* double perovskite barium magnesium tungstate (Fm-3m, No. 225): TASK conduction-band effective mass 1.26 m₀